Simulation summary

Calculations on hexagonal AgNbS2 in P6_3/mmc with r2SCAN+rVV10 yield a formation energy per atom of -0.9 eV per atom.

Calculations on triclinic As3CoCu2Ge in P-1 with r2SCAN+rVV10 yield a formation energy per atom of -0.1 eV per atom.

With r2SCAN+rVV10, we obtain for orthorhombic GeMnS3 in C222_1 a formation energy per atom of -0.7 eV per atom.

With r2SCAN+U, we obtain for monoclinic Ca3Cu8O11 in P2/m a formation energy per atom of -1.4 eV per atom.